According to r2SCAN meta-GGA, La2Pt4InAl3 (P-4m2) has a compression modulus of 120 GPa.
At the r2SCAN meta-GGA level, Mg3HfPt12 (P4/mmm) shows an imaginary part of the interband dielectric function at 3 eV of 15 and an imaginary part of the interband dielectric function at 5 eV of 6.9.